compound, system, theory, remark, stable charge across the gap of Si [e]
O interstitial close to the Si(001)/Si₄O₅N₂ interface, "1.4 Å into the Si from interface 1, bonded to 2 Si at charge 0", HISS, one site in one model; shallow levels aren't counted; the defect moves or rebonds away from this site, 0.00
Si dangling bond (backed by two O and one Si) with added Br near the interface of SiO2 on Si(110), 1.4 Å into the amorphous SiO2 from interface 1, HISS, one site in one model; shallow levels aren't counted; a lower structure may be missing, 0.00
"Si dangling bond backed by Si_2O, with added NH₂, in the interface region of HfO₂ on a Si(001) substrate", "0.6 Å into the Si from interface 2, the lower (001) face of Si against HfO2", r2SCAN, one site in one model; shallow levels aren't counted; a lower structure may be missing; the passivant also bonds to other atoms; its depth differs with its charge, 0.00
O vacancy near the interface of HfO₂/SiO₂ on the (001) surface of Si, "0.1 Å into the amorphous SiO2 from interface 1, the upper (001) face of Si against SiO2", TASK, one site in one model; shallow levels aren't counted, 0.00